First-principles data

Task: estimate the LAK + Landauer transport result for P segregated to the Σ11 (113)[11̄0] symmetric tilt GB in face-centred cubic Cu (substituting for Cu, 3.14 solute atoms per nm²) (remark: the same calculation in r2SCAN missed its lab check on pure metals' clean boundaries; may not be converged).
Answer: solute-induced increase in specific grain boundary resistance 0.293 fΩ m², area-specific resistance 0.360 fΩ m², mean electron reflectance 28.9 % and Landauer conductance per unit area 0.8029 ×10¹⁵ S/m²

Task: estimate the optB88-vdW//rev-vdW-DF2 result for C5H5 adsorbed on W(110) (1.14 nm² cell) (remark: not checked against measurements).
Answer: average formation energy per adsorbate at a coverage of 0.9 nm⁻², relative to gas-phase CH₄ and H₂ 3.70 eV, average formation energy per adsorbate at a coverage of 1.8 nm⁻², relative to gas-phase CH₄ and H₂ 3.72 eV and average formation energy per adsorbate at a coverage of 3.5 nm⁻², relative to gas-phase CH₄ and H₂ 3.70 eV